Computed values

a free-standing (011) slab of monoclinic (P21/c) HfO<sub>2</sub> with 8 cation layers (O → 2 F substitution, 2 per 37 Å² on each side) was studied in LDA on r2SCAN+rVV10 geometries (remark: not checked against measurements), where its surface energy σ (mean of both faces, relative to the crystal and free HF and H2O at 0 K) equals -0.4 J m⁻², its E<sub>form</sub> referenced to monoclinic P21/c bulk and free molecular HF and H<sub>2</sub>O at 0 K equals -109.4 meV per cation, its ΔE<sub>rxn</sub> per O exchanged for 2 F (clean-slab reference, HF consumed, H<sub>2</sub>O formed, negative if favored) equals -2.569 eV and its magnitude of the vacuum potential step across the slab equals 0.00 eV.